DFT results

crystal & space group & functional & Sb NQCC (absolute value) [MHz] & highest NQR transition frequency for Sb [MHz] \\
\hline
La2NiSb & Pnma & r²SCAN+rVV10 & 59.9 & 16.5 \\